Calculations on Cs<sub>2</sub>NaYbCl<sub>6</sub> (Fm-3m, no. 225) (+1.2% biaxial strain in the (001) plane) with DFT (PBEsol) yield a m<sub>e</sub>* of 0.77 m_0.
With SevenNet-l3i5 (machine-learned potential), we obtain for Ni<sub>2</sub>VTaO<sub>6</sub> (R3, no. 146) a minimum optical phonon frequency ω<sub>min</sub> at the Γ point (imaginary modes negative) of 120.2 cm^-1.
With r2SCAN meta-GGA, we obtain for PtFeNi<sub>4</sub> (Pmmm, no. 47) a calculated energy gap of 0.00 eV.
Calculations on Co<sub>2</sub>PtCu (Pmmm, no. 47) with PBEsol+DMFT yield a calculated energy gap of 0.00 eV.